According to SOGGA, ZrAgGa2 (space group P4/mmm) (+3% biaxial strain in the (001) plane) has a volume of 17.4 Å³/atom.
At the r²SCAN level, tetragonal La5LuIn2N2 (space group #139) shows a density of 7.192 g/cm³, a mean distance to the nearest neighbour of 2.694 Å, a lattice constant a of 7.249 Å, a lattice constant c of 9.904 Å and a mean distance from the Lu site to its 2 nearest neighbours of 2.291 Å.
At the MACE-MPA-0 (machine-learned potential) level, rhombohedral Li2AgInCl6 (space group #146) shows a lowest optical phonon at the zone centre (negative if imaginary) of 27.43 cm⁻¹.
According to SevenNet-0 (machine-learned potential), tetragonal CoAl4 (space group #87) has a formation energy of -0.23 eV/atom. When CoAl4 (γ) is measured, the formation enthalpy is -161 kJ/mol, or -0.334 eV/atom.